Computed values

Task: estimate the PBE result for ScAl2BiO6 (R3).
Answer: energy of mixing from Sc3BiO6 and Al3BiO6 in the R3 structure -27.23 meV/atom

Q: What does PW91 give for scandium aluminum bismuth oxide (Sc$_{2}$AlBiO$_{6}$) (R3) (remark: doubtful: it includes the strain energy of another functional's geometry)?
A: The energy of mixing from Sc3BiO6 and Al3BiO6 in the R3 structure is -10.79 meV/atom.